First-principles data

Q: What does r2SCAN shifted to the HSE06 gap give for Sr3B6O11F2 in P21?
A: The refractive index at 589 nm (at 24° from c) is 1.59, the refractive index at 589 nm (at 35° from a) is 1.63 and the refractive index at 589 nm (along b) is 1.63.

Task: estimate the r2SCAN with spin–orbit coupling result for Ti6FeAs2 in P-62m.
Answer: magnetic anisotropy constant 0.037 MJ/m³ and magnetic anisotropy energy 0.016 meV per magnetic atom

Q: What does r2SCAN give for Mn3Pt in P63/mmc?
A: The site moments (Pt) is 0.08 μB.

Task: estimate the r2SCAN result for YMnNi4 in F-43m.
Answer: shear modulus 59.4 GPa, Young's modulus 157 GPa, Poisson ratio 0.32, density 7.70 g/cm³, hydrostatic bulk modulus 147 GPa and universal anisotropy index 0.09

Q: What does r2SCAN+rVV10 give for AgHgGaBr4 in I-4?
A: The formation energy is -0.65 eV per atom.

Task: estimate the r2SCAN result for Ba4PtGa3 in Pmm2.
Answer: colour CIELAB (L*) 74, colour CIELAB (a*) 0.00, colour CIELAB (b*) 4 and colour CIELAB (C*) 4

Q: What does r2SCAN+rVV10 give for USI3 in Imma?
A: The electrons per atom (filled shells, U 6d) is 2.6, the electrons per atom (filled shells, U 5f) is 2.8, the band centre from the valence band top (filled shells, U 5f) is -0.83 eV, the electrons per atom (filled shells, S 3p) is 4.2, the band centre from the valence band top (filled shells, S 3p) is -1.95 eV and the electrons per atom (filled shells, I 5p) is 5.1.

Task: estimate the r2SCAN+rVV10 shifted to the HSE06 gap result for C24H24Cl2CuN8O10 in P-1.
Answer: refractive index at long wavelengths 1.76, electronic permittivity 3.11, refractive index at 589 nm 1.81, birefringence at long wavelengths 0.427, birefringence at 589 nm 0.496 and Abbe number 20